Calculated properties

compound & system & theory & remark & total electron-impact ionization cross section at 70 eV [Å²] & total electron-impact ionization cross section at 100 eV [Å²] & total electron-impact ionization cross section at 200 eV [Å²] & total electron-impact ionization cross section at 500 eV [Å²] & total electron-impact ionization cross section at 1000 eV [Å²] \\
\hline
gaseous tBuCHO & name: 2,2-dimethylpropanal & binary-encounter-Bethe (BEB) theory on G0W0 levels//ωB97X-D3(BJ) & not checked against measurements & 14.9 & 14.6 & 11.8 & 6.99 & 4.25 \\